Cs2TiBrICl4 (1 0 0) surface (I4mm, tetragonal), 7.4 Å thick by B3LYP => VBM depth below vacuum 7.09 eV
Bi3SbTe6 (Cm, monoclinic), two-dimensional crystal, thickness of 2 layers by LDA (remark: doubtful) => VBM depth below vacuum 5.32 eV
hexagonal Y2O3 (0001) surface (P-3m1, trigonal), 17.3 Å thick by LDA => VBM depth below vacuum 6.69 eV
Ga3P2As (0 1 0) surface (Imm2, orthorhombic), 17.5 Å thick by LDA => VBM depth below vacuum 5.30 eV
Cd3SeTe2 (1 0 0) surface (I-4m2, tetragonal), 4.5 Å thick by AM05 => VBM depth below vacuum 5.29 eV
WMoS2Te2 (Cm), sheet, 1 layer by r2SCAN+D3(BJ) => VBM depth below vacuum 5.22 eV
Ta2O5 (0 1 0) surface (Cmmm, orthorhombic), 13.0 Å thick by PBE => VBM depth below vacuum 5.56 eV
cotunnite SrF2 (0 0 1) surface, 3.7 Å thick by PBE0@PBE => VBM depth below vacuum 10.75 eV [observed: SrF2 (Fm-3m): ionisation energy 10.96 eV (printed as work function, Fermi energy plus half the gap)]